DFT results

hydrogen outdiffusion at the ruthenium (10-10) surface, H adlayer of 14.4 atoms nm⁻² (10 per cell), least tightly bound atom moving from its most stable site in the top 2.15 Å back to the most stable site on the surface, others staying on the surface, no tunneling | BEEF-vdW + harmonic transition-state theory on rescaled rev-vdW-DF2 geometries and vibrations (remark: not checked against measurements; the saddle leads to a state with another adatom moved) | decadic logarithm of the 200 °C rate coefficient in s⁻¹: 8.5 | decadic logarithm of the 300 °C rate coefficient in s⁻¹: 9.3 | decadic logarithm of the 400 °C rate coefficient in s⁻¹: 9.9
H penetration into W(100), 1.2 × 10¹⁴ H atoms/cm², from the preferred subsurface site in the top 2.15 Å to the preferred site 2.15–4.3 Å deep, tunneling not included | r2SCAN+rVV10 + harmonic transition-state theory on rescaled rev-vdW-DF2 geometries and vibrations (remark: the same calculation in rev-vdW-DF2 missed its lab check) | decadic logarithm of the 200 °C rate coefficient in s⁻¹: 8.5 | decadic logarithm of the 300 °C rate coefficient in s⁻¹: 9.3 | decadic logarithm of the 400 °C rate coefficient in s⁻¹: 9.9